Calculated properties

Q: What does rev-vdW-DF2 give for adsorbed F atom on F-precovered Ir(111), precoverage 7.8 × 10¹⁴ cm⁻² (lateral cell area: 1.03 nm²)?
A: The net Bader charge on the adsorbate is -0.50 e, the work function change on adsorption is 0.20 eV and the highest harmonic wavenumber of the adsorbate is 537 cm-1.

Task: estimate the r²SCAN+rVV10 result for TMA adsorbed on H-terminated Si(110) with one H per outermost Si atom (non-dissociative adsorption, θ = 0.80 nm⁻²).
Answer: net Bader charge on the adsorbate 0.00 e and vacuum level shift on adsorption 0.25 eV

Q: What does rev-vdW-DF2 give for acac adsorbed on Co/Si-terminated CoSi(100) (acac: acetylacetonate)?
A: The net Bader charge on the adsorbate is -1.44 e, the work function change on adsorption (one adsorbate per 1.17 nm²) is -0.52 eV and the highest harmonic wavenumber of the adsorbate is 3064 cm-1.

Q: What does r²SCAN+rVV10 give for C2H2 adsorbed on hydroxylated monoclinic ZrO2(-111), with 4.5 bridging OH per nm² (coverage 0.75 per nm², intact) (remark: a bond of the surface opens; some Bader basins are ill defined)?
A: The net Bader charge on the adsorbate is -0.05 e.